Computed values

compound & system & method & shortest C(adsorbate)-Ni(surface) bond length [Å] \\
\hline
CO adsorbed on bare Ni(100) & coverage 1.04 per nm², intact & RPBE & 2.06 \\